Simulation summary

PBEsol on HSE06 geometries run on wurtzite AlN (space group P63mc), Ca–Ga defect pair (CaAl–GaAl), charge +1, spin 1, about C1 symmetry, nucleus: Al with 4 N at 1.86 to 1.91 Å, 5.27 Å from the atom with the most spin finished: aluminum-27 nuclear quadrupole coupling eQV_zz/h = 4.97 MHz, spin density integrated over the atom's Voronoi cell = -0.001 electrons
r²SCAN on HSE06 geometries run on α-Al2O3, C–La defect pair (CO–LaAl), charge +1, spin 1/2, about C1 symmetry, nucleus: Al with 6 O at 1.83 to 2.03 Å, 2.53 Å from the atom with the most spin (remark: this charge is never the stable one; the sign means little, as η is near 1) finished: aluminum-27 nuclear quadrupole coupling eQV_zz/h = 2.04 MHz
DD-PBE0 on HSE06 geometries run on ZrSiO4 (space group I41/amd), Al on Si's site next to P on Si's site, charge +1, spin 1/2, about Cs symmetry, nucleus: Al with 4 O at 1.71 to 1.81 Å, part of the defect, 1.81 Å from the atom with the most spin (remark: the sign means little, as η is near 1) finished: aluminum-27 nuclear quadrupole coupling eQV_zz/h = -12.9 MHz
DD-PBE0 on HSE06 geometries run on monoclinic Ga2O3, Al–Ca defect pair (AlGa–CaGa), charge +1, spin 1, on the Ga site with 6 O at a mean 2.00 Å and the Ga site with 6 O at a mean 2.00 Å, about C1 symmetry, nucleus: Al with 6 O at 1.88 to 1.96 Å, part of the defect, 5.24 Å from the atom with the most spin finished: aluminum-27 nuclear quadrupole coupling eQV_zz/h = 3.22 MHz, spin density integrated over the atom's Voronoi cell = -0.007 electrons
HSE06 run on tetragonal GeO2, Al–Si defect pair (AlGe–SiGe), charge 0, spin 1/2, about Cs symmetry, nucleus: Al with 6 O at 1.84 to 2.01 Å, part of the defect, 2.01 Å from the atom with the most spin finished: aluminum-27 nuclear quadrupole coupling eQV_zz/h = -4.68 MHz, nuclear quadrupole coupling asymmetry η = 0.34, spin density integrated over the atom's Voronoi cell = -0.006 electrons, s contribution to the site's PAW-sphere spin magnetisation = -0.002 electrons, Np↑ − Np↓ in the atom's PAW sphere = -0.003 electrons, d-orbital spin population in the atom's PAW sphere = -0.002 electrons
HSE06 run on HfSiO4 (space group I41/amd), Al–H defect pair (Al(Si)–H(i)), charge -1, spin 1/2, about C1 symmetry, nucleus: Al with 4 O at 1.73 to 1.75 Å and 1 H at 1.93 Å, part of the defect, 1.93 Å from the atom with the most spin (remark: this charge is never the stable one) finished: aluminum-27 nuclear quadrupole coupling eQV_zz/h = -9.01 MHz, nuclear quadrupole coupling asymmetry η = 0.27, spin density integrated over the atom's Voronoi cell = 0.003 electrons, s contribution to the site's PAW-sphere spin magnetisation = -0.003 electrons, Np↑ − Np↓ in the atom's PAW sphere = -0.001 electrons, d-orbital spin population in the atom's PAW sphere = 0.005 electrons